Calculated properties

- silicon (100)-(2×1) with a single hydrogen on each dimer atom, after 3.4 H per nm² are replaced by iodine, reaction H(surface) + HI(g) → I(surface) + H2(g), 1.18 nm² cell: rev-vdW-DF2//r²SCAN+rVV10 (remark: r2SCAN+rVV10 missed its lab check on metals) average reaction energy from zero to this coverage -0.96 eV, average reaction energy from 1.7 per nm² to this coverage -0.97 eV
- initially clean m-HfO2(001) after O → 2 Cl exchange at 0.9 O/nm² (rearranged structure), reaction O(surface) + Cl2(g) → 2 Cl(surface) + 1/2 O2(g), 1.05 nm² cell: r²SCAN+rVV10 (remark: not checked against measurements) average reaction energy from zero to this coverage -2.45 eV